First-principles data

When orthorhombic Ba-Ca-Zn-Ag compound BaCaZnAg in Amm2, no. 38 is calculated with DFT-PBEsol, the phonon-limited resistivity at 300 K is 31.5 μΩ cm.